Computed values

We ran DFT (r2SCAN) on TaRuAs [No. 216] and found that its static dielectric constant is 29.0.
We ran DFT (r2SCAN) on RbPtP [P213] and found that its resistivity at 300 K is 40.7 μΩ cm.
We ran DFT (r2SCAN) on Pd2FeSn [No. 225] and found that its root-mean-square Fermi velocity is 6.48 10⁵ m/s and its excess of the majority spin's squared plasma frequency over the minority's is 25.3 eV².
We ran r2SCAN+D4 on Zn2SCl2 [No. 119] and found that its density is 3.47 g/cm³ and its energy above competing phases is 7 meV/atom.